Calculated properties

crystal; case; functional; remark; Hf 4f7/2 core-level binding energy (CLBE, from the surface's pre-adsorption vacuum level, aligned to one measured peak) [eV]
aminated monoclinic HfO2(001) with 3.8 × 10¹⁴ cm⁻² bridging NH2 and 3.8 × 10¹⁴ cm⁻² bridging OH; "surface Hf atom (bonded to 5 O, and to F of the adsorbate; 1.4 Å below the adsorbate-free surface's top heavy atom) beside reacted WF6 (split into F5H2NW (with NH2 from the slab, on Hf and O) and F (on Hf)), adsorbed at a surface density of 0.95 × 10¹⁴ per cm²"; r2SCAN ΔSCF on r2SCAN+rVV10 geometries; "its lab check passed, but had no case like this; the surface is metastable, as it has a lower form; its calibration, in a metal, may not carry over; other products may be lower; less sure for a transition metal in a compound"; 20.81